crystal, functional, result
(HF)3(H2S)(NH2F), counterpoise-corrected MP2/CBS with CCSD(T) correction for pairs, nonadditive fraction of the interaction energy 35.6 %
(HF)(H2O)(C2H5OH) as modeled, counterpoise-corrected MP2/CBS with CCSD(T) correction for pairs, nonadditive fraction of the interaction energy 15.5 %; binding energy of the most weakly bound molecule 44.2 kJ mol⁻¹
(HF)2(HCl)3 as modeled, counterpoise-corrected MP2/CBS with CCSD(T) correction for pairs, nonadditive fraction of the interaction energy 37.9 %; binding energy of the most weakly bound molecule 30.9 kJ mol⁻¹